DFT results

Task: estimate the PBEsol result for Cu substituting for Fe in Be12Fe (space group I4/mmm) (1 in 4).
Answer: unit-cell parameter a 7.137 Å, lattice constant c 4.072 Å, ⟨d_NN⟩ (dopant site, 20-fold coordination) 2.633 Å and relative change in mean atomic volume 1.077 %

Task: estimate the HSE06 result for the (001) surface of ScFe4Si2 (space group P42/mnm) (7.4 Å film).
Answer: net magnetization 1.62 μB/atom

Task: estimate the PET-OMat-S (machine-learned potential) result for SrNi2Si2N (space group #139).
Answer: enthalpy of formation -0.77 eV per atom

Q: What does LDA give for a neutral Zn antisite on the Mg site (site 1 of 2) in MgZnSiO4 (space group #12) (28-atom supercell, referenced to the pure elements) (remark: doubtful: it includes the strain energy of another functional's geometry)?
A: The defect formation enthalpy ΔH_f is 3.03 eV.